Calculations on AgCN4H4 [P-1, no. 2] with r2SCAN+rVV10 yield a rms displacement at 298 K (Ag, a) of 0.169 Å, a rms displacement at 298 K (Ag, b) of 0.162 Å, a rms displacement at 298 K (Ag, c) of 0.167 Å, a rms displacement at 298 K (C, a) of 0.128 Å, a rms displacement at 298 K (C, b) of 0.145 Å and a rms displacement at 298 K (C, c) of 0.149 Å.
Calculations on As2 B1 Cs3 [C2/c, no. 15] with r2SCAN+rVV10 yield a rms displacement at 298 K (As, a) of 0.155 Å, a rms displacement at 298 K (As, b) of 0.188 Å and a rms displacement at 298 K (As, c) of 0.152 Å.
Calculations on LaCuOS [P4/nmm] with DFT-r2SCAN yield a rms displacement at 298 K (S, c) of 0.097 Å and a rms displacement at 298 K (S, perpendicular to c) of 0.096 Å.
With r2SCAN+rVV10, we obtain for Ag1 Se4 Sr2 Y1 [P2/m, no. 10] a rms displacement at 298 K (Ag, a) of 0.324 Å, a rms displacement at 298 K (Ag, b) of 0.216 Å, a rms displacement at 298 K (Ag, c) of 0.244 Å, a rms displacement at 298 K (Sr, a) of 0.110 Å, a rms displacement at 298 K (Sr, b) of 0.096 Å and a rms displacement at 298 K (Sr, c) of 0.102 Å.
Calculations on Be1 Cd1 S2 [Pna21, no. 33] with DFT-r2SCAN yield a rms displacement at 298 K (S, a) of 0.092 Å, a rms displacement at 298 K (S, b) of 0.088 Å and a rms displacement at 298 K (S, c) of 0.088 Å.
Calculations on F5 Sb1 [C2/c, no. 15] with r2SCAN+rVV10 yield a rms displacement at 298 K (Sb, a) of 0.111 Å, a rms displacement at 298 K (Sb, b) of 0.122 Å, a rms displacement at 298 K (Sb, c) of 0.086 Å, a rms displacement at 298 K (F, a) of 0.146 Å, a rms displacement at 298 K (F, b) of 0.150 Å and a rms displacement at 298 K (F, c) of 0.140 Å.
Calculations on Mn3 Ni2 O8 [C2/m, no. 12] with r2SCAN+U yield a rms displacement at 298 K (O, a) of 0.072 Å, a rms displacement at 298 K (O, b) of 0.064 Å and a rms displacement at 298 K (O, c) of 0.068 Å.
With DFT-r2SCAN, we obtain for orthorhombic perovskite PrRhO3 a rms displacement at 298 K (O, a) of 0.079 Å, a rms displacement at 298 K (O, b) of 0.080 Å and a rms displacement at 298 K (O, c) of 0.078 Å.